DFT results

We ran PBEsol on lanthanum atoms randomly occupying aluminum lattice sites in Al2La [Fd-3m] (defect-to-lattice-site ratio 5.9:100, corresponding to 9% of the aluminum positions) (remark: from only two cells) and found that its typical d_NN(La–La) is 3.39 angstrom, its typical d_NN(La→Al) is 3.28 angstrom and its typical d_NN(Al–Al) is 2.76 angstrom.